Simulation summary

With DFT (PBEsol), we obtain for NbRhIr2 [No. 123] a bulk resistivity at room temperature of 7.8 μΩ-cm.
Calculations on Ti4CdAg [No. 123] with DFT (PBEsol) yield a bulk resistivity at room temperature of 43.9 μΩ-cm.
Calculations on V2In [No. 139] with r2SCAN meta-GGA yield a bulk resistivity at room temperature of 16.5 μΩ-cm.
With r2SCAN meta-GGA, we obtain for Ir7Sn [No. 225] a bulk resistivity at room temperature of 10.9 μΩ-cm.